DFT results

crystal, symmetry, case, theory, remark, result
indium gallium zinc oxide, R3m, "cobalt replacing indium, ordered structure, charge state +1, 1 unpaired electron, free-carrier scattering neglected, defect concentration 1 × 10²⁰ cm⁻³", PBEsol (partly with r²SCAN force constants) + T-matrix and Boltzmann transport, "the same calculation in r2SCAN missed its lab check on dopants that give free carriers; the defect's scattering is probably a little low; leaves out scattering by the defect's spin or reorientation; the change in the bonds probably reaches beyond the atoms calculated; the real, disordered material conducts heat much less well; sensitive to a small gap between the defect's levels", κ_lat perpendicular to c at room temperature 22.2 W/m-K; κ_ph(300 K) along c 15.3 W/m-K
4H-silicon carbide, P6₃mc, "nickel replacing silicon, 4H phase, h site of the Si sublattice, -2 charge state, spin moment 2 μ_B, excluding scattering by free carriers, isotropic average", PBEsol (partly with r²SCAN force constants) + T-matrix and Boltzmann transport, "the same calculation in r2SCAN missed its lab check on dopants that give free carriers; the defect's scattering is probably a little low; leaves out scattering by the defect's spin or reorientation; from a small supercell, whose images affect the defect strongly; the force constants are rough; sensitive to a small gap between the defect's levels", "k_L (300 K, defect conc. 1e17 cm⁻³) 414 W/m-K; κ_L at room temperature with 1 × 10¹⁸ defects/cm³ 360 W/m-K; κ_L at room temperature with 1 × 10¹⁹ defects/cm³ 217 W/m-K; κ_ph (T = 300 K, N_def = 1 × 10²⁰ cm⁻³) 72.6 W/m-K"